* tetragonal Li-La-Al-Sn compound Li3La2AlSn4 (space group P-4m2): r2SCAN real part ε_1 of the complex permittivity for 633 nm light 9.2, imaginary part of the dielectric constant at a wavelength of 633 nm 21
* cubic plutonium ruthenium carbide PuRu3C (space group Pm-3m): r2SCAN real part ε_1 of the complex permittivity for 633 nm light 11, imaginary part of the dielectric constant at a wavelength of 633 nm 27
* tetragonal Ge1 Ir1 La1 P1 (space group P4/nmm): r2SCAN real part ε_1 of the complex permittivity for 633 nm light 15, imaginary part of the dielectric constant at a wavelength of 633 nm 9.6
* hexagonal La-Mg-Sn compound LaMgSn (space group P63/mmc): r2SCAN real part ε_1 of the complex permittivity for 633 nm light 1.8, imaginary part of the dielectric constant at a wavelength of 633 nm 13
* tetragonal Ge1 Ni1 Si2 Sr1 (space group I4mm): r2SCAN real part ε_1 of the complex permittivity for 633 nm light 4.6, imaginary part of the dielectric constant at a wavelength of 633 nm 17
* Ca3Ag2Si4 (space group C2/m): r2SCAN real part ε_1 of the complex permittivity for 633 nm light 6.2, imaginary part of the dielectric constant at a wavelength of 633 nm 13
* hexagonal zirconium germanide Zr5Ge3 (space group P63/mcm): r2SCAN real part ε_1 of the complex permittivity for 633 nm light 3.3, imaginary part of the dielectric constant at a wavelength of 633 nm 23
* rhombohedral Hf-Fe-Co compound Hf2FeCo3 (space group R-3m): r2SCAN real part ε_1 of the complex permittivity for 633 nm light -0.22, imaginary part of the dielectric constant at a wavelength of 633 nm 32
* hexagonal C2 Mg1 S1 Sc4 (space group P-6m2): r2SCAN real part ε_1 of the complex permittivity for 633 nm light 8.1, imaginary part of the dielectric constant at a wavelength of 633 nm 11
* hexagonal barium strontium gallium germanide BaSrGa2Ge2 (space group P63/mmc): r2SCAN real part ε_1 of the complex permittivity for 633 nm light 10, imaginary part of the dielectric constant at a wavelength of 633 nm 13
* orthorhombic Cu1 Ga2 Ir2 Zn1 Zr3 (space group Amm2): r2SCAN real part ε_1 of the complex permittivity for 633 nm light 0.92, imaginary part of the dielectric constant at a wavelength of 633 nm 24
* LaAu4Zn2Al (space group R-3m): r2SCAN real part ε_1 of the complex permittivity for 633 nm light -10, imaginary part of the dielectric constant at a wavelength of 633 nm 21